Simulation summary

vanadium disulfide (VS<sub>2</sub>) (space group P4<sub>2</sub>/mnm), (100) face, 8.5 Å film by DFT (PBE) (remark: doubtful: it includes the strain energy of another functional's geometry) => surface energy 0.29 J/m^2